| Compound | Case | Functional | Remark | Band-center energy of the second-lowest Ti d level in the majority-spin conduction band, referenced to the VBM [eV] | Minimum energy of the second-lowest majority-spin Ti d band within the conduction band, measured from the valence-band edge [eV] | Maximum energy of the second-lowest majority-spin Ti d level within the conduction band above the VBM [eV] | Filling of the second-lowest majority-spin Ti d level in the conduction band [%] | Second-lowest majority-spin Ti d conduction-band level weight on Ti [%] |
|---|---|---|---|---|---|---|---|---|
| Zn2SnO4 (P4122) with a 3.12% Ti fraction on the Zn sublattice (7.7×10²⁰ cm⁻³) | neutral dopant in a periodic supercell, site coordinated by 6 O, undoped r2SCAN lattice parameters, without SOC | LAK on r²SCAN geometries | not checked against measurements | 4.05 | 3.86 | 4.14 | 0.0 | 78 |